With rev-vdW-DF2, we obtain for lithium substituting for magnesium (8-fold site) in Mg₅Au₃ (P6₃/mcm) (site fraction 1/20) (remark: doubtful: it includes the strain energy of another functional's geometry) a substitution energy of -0.02 eV.
With r2SCAN, we obtain for arsenic substituting for silicon (6-fold site) in Zr₂Ni₁₂Si₇ (P3̄) (site fraction 1/14) a substitution energy of 0.38 eV.